First-principles data

Formula & Symmetry & Method & Formation energy [eV atom⁻¹] \\
\hline
LaPtAg2 & Cmcm & DFT-r2SCAN & -0.56 \\
ScH2Cl & R-3m, No. 166 & r2SCAN+rVV10 & -1.28 \\
ordered KSbTe1.5S0.5 & P1, No. 1 & r2SCAN+rVV10 & -0.64 \\
UCTe & P4/nmm, No. 129 & DFT-r2SCAN & -0.52 \\
lithium thallium indium iodide (LiTl3In2I6) & C2/m, No. 12 & r2SCAN+rVV10 & -0.72 \\
terbium hafnium sulfide (Tb2HfS5) & Pnma, No. 62 & DFT-r2SCAN & -2.19 \\
aluminum tungsten molybdenum oxide (AlW2MoO8) & P2/c, No. 13 & r2SCAN+U & -2.33 \\
TiPd6Sn intermetallic & P4/mmm, No. 123 & DFT-r2SCAN & -0.58 \\